Computed values

Within hybrid DFT (HSE06), the ordered Hf₂Sn₀.₅Ge₀.₅(101) surface [P4/mcc, #124] (6.3 Å film) is found to have an electron work function of 3.56 eV.
The (001) surface of NiCu [C2/m] (17.0 Å film) was studied in vdW-DF-cx, where its electron work function equals 4.62 eV.
Within hybrid DFT (HSE06), a (100) thin film of CaRuCuSi₂ (about 8 Å thick, with Mg for the outermost Ca) is found to have an electron work function of 4.45 eV.
the NbWMo₂(110) surface [F4̄3m, #216] (6.7 Å film) was studied in hybrid DFT (HSE06), where its electron work function equals 4.74 eV.
the HgTl(110) surface [Pm3̄m, #221] (8.0 Å film) was studied in vdW-DF, where its electron work function equals 3.17 eV.
Within r2SCAN+SOC, the TaAu₅(101̄0) surface [P6̄2m, #189] (17.1 Å film) is found to have an electron work function of 5.22 eV.
Within DFT-PBEsol, the U₂Pt₂In(100) surface [P4/mbm, #127] (11.5 Å film) (remark: not the ground state) is found to have an electron work function of 3.34 eV.
The (11-20) surface of Cu2FeAlO4 [P-3m1] (7.0 Å film) was studied in DFT-PBEsol (remark: doubtful), where its electron work function equals 4.29 eV.
the Y₃Ag₂In(101) surface [P4/mmm, #123] (10.3 Å film) was studied in DFT (LDA), where its electron work function equals 3.70 eV.
A (101̄0) thin film of Y₃PtIn₃Sn₂ (about 13 Å thick (on the ordered crystal's own axes), with Si for the outermost Sn) was studied in DFT (r2SCAN), where its electron work function equals 3.32 eV.
The (110) surface of Zr5Ti4Ir4 [I4/m] (7.5 Å film) was studied in hybrid DFT (HSE06), where its electron work function equals 3.33 eV.
Within hybrid DFT (HSE06), the ScHfNi(001) surface [Pnma, #62] (3.8 Å film) is found to have an electron work function of 2.71 eV.